r²SCAN gives rhombohedral ScNb3O6 (scandium niobium oxide) [R-3] a density ρ of 5.10 g/cm3, an energy relative to the most stable decomposition products of 72 meV atom⁻¹ and an E_coh of 6.91 eV atom⁻¹.

HSE06 gives monoclinic Nd8(CN2)3N6 [P21/m] a density ρ of 5.76 g/cm3 and an energy relative to the most stable decomposition products of 42 meV atom⁻¹.

HSEsol gives monoclinic BiCu16Zn7AlSi7Te32 [Cm] a density ρ of 5.87 g/cm3 and an energy relative to the most stable decomposition products of 22 meV atom⁻¹.

r²SCAN+U gives neodymium dititanate pyrochlore a density ρ of 5.98 g/cm3 and an energy relative to the most stable decomposition products of 37 meV atom⁻¹. In experiments on Nd2Ti2O7 (P21/m), the density is 5850 kg/m³.

r²SCAN+rVV10 predicts that rhombohedral CsSc3Zr4N8 (cesium scandium zirconium nitride) [R-3m] has a density ρ of 5.95 g/cm3, an energy relative to the most stable decomposition products of 18 meV atom⁻¹, an E_coh of 6.66 eV atom⁻¹ and a density of states at the Fermi level of 0.14 per eV per atom.

r²SCAN+U predicts that triclinic MnFe2GaO6 (manganese iron gallium oxide) [P-1] has a density ρ of 5.48 g/cm3 and an energy relative to the most stable decomposition products of 37 meV atom⁻¹.

r²SCAN predicts that monoclinic CsIr2O4 (cesium iridium oxide) [P21/m] has a density ρ of 8.24 g/cm3, an energy relative to the most stable decomposition products of 37 meV atom⁻¹, an E_coh of 4.78 eV atom⁻¹ and a density of states at the Fermi level of 0.59 per eV per atom.

r²SCAN gives rhombohedral Sc-Ti-Mo-Tc compound ScTi2Mo2Tc2 [R-3m] a density ρ of 7.91 g/cm3, an energy relative to the most stable decomposition products of 78 meV atom⁻¹, an E_coh of 5.59 eV atom⁻¹ and a density of states at the Fermi level of 0.79 per eV per atom.

r²SCAN predicts that Ti3WO6(PO4)2 [P1] has a density ρ of 4.60 g/cm3, an energy relative to the most stable decomposition products of 47 meV atom⁻¹ and an E_coh of 6.19 eV atom⁻¹.

PBEsol predicts that Ba3Ge4 [P42/mnm] has a density ρ of 5.61 g/cm3 and an energy relative to the most stable decomposition products of 3 meV atom⁻¹.

r²SCAN+rVV10 predicts that triclinic Zn12Sn5Si7N24 [P1] has a density ρ of 5.78 g/cm3, an energy relative to the most stable decomposition products of 22 meV atom⁻¹ and an E_coh of 4.52 eV atom⁻¹.

r²SCAN predicts that trigonal zinc tantalate [P-3] has a density ρ of 8.34 g/cm3, an energy relative to the most stable decomposition products of 94 meV atom⁻¹ and an E_coh of 6.53 eV atom⁻¹.

vdW-DF-cx gives rhombohedral RbPaBr6 (rubidium protactinium bromide) [R-3m] a density ρ of 4.41 g/cm3 and an energy relative to the most stable decomposition products of -53 meV atom⁻¹.

r²SCAN+U gives orthorhombic Sr4MnTiO8 (strontium manganese titanium oxide) [Cmmm] a density ρ of 5.23 g/cm3 and an energy relative to the most stable decomposition products of -11 meV atom⁻¹.

r²SCAN predicts that triclinic KTl3Cr2V2Cl10F2 [P1] has a density ρ of 4.34 g/cm3, an energy relative to the most stable decomposition products of 28 meV atom⁻¹ and an E_coh of 3.62 eV atom⁻¹.

r²SCAN predicts that cubic Fe-Hf-Al compound Fe2HfAl [Fm-3m] has a density ρ of 9.19 g/cm3, an energy relative to the most stable decomposition products of 155 meV atom⁻¹, an E_coh of 5.02 eV atom⁻¹ and a density of states at the Fermi level of 0.90 per eV per atom.